Calculated properties

r²SCAN gives sodium tetrafluoroborate (I4$_{1}$/a) an energy relative to competing phases of 17 meV atom⁻¹. r²SCAN gives Ga3AsS3 (Pc) an energy relative to competing phases of 13 meV atom⁻¹ and a cohesive energy E$_{c}$ of 3.59 eV atom⁻¹. optB86b-vdW gives AuGeAs (Cc) an energy relative to competing phases of -65 meV atom⁻¹. r²SCAN+rVV10 predicts that LuAgS2 (I41md) has an energy relative to competing phases of 17 meV atom⁻¹. r²SCAN gives BaSb2O4 (C2/m) an energy relative to competing phases of -5 meV atom⁻¹. r²SCAN predicts that CaSiP$_{2}$ (P2$_{1}$2$_{1}$2$_{1}$) has an energy relative to competing phases of 7 meV atom⁻¹. r²SCAN+rVV10 predicts that RaAgTeF (P4/nmm) has an energy relative to competing phases of -56 meV atom⁻¹. r²SCAN+rVV10 gives CaBeSiO$_{4}$ (I$\bar{4}$) an energy relative to competing phases of 32 meV atom⁻¹.